Simulation summary

Calculations on Li2HfTiRh2Pb2 in P-4m2, #115 with WC (remark: doubtful: it includes the strain energy of another functional's geometry) yield an E_mix (ref. LiHfRhPb and LiTiRhPb, both F-43m) of 2.910 meV/atom.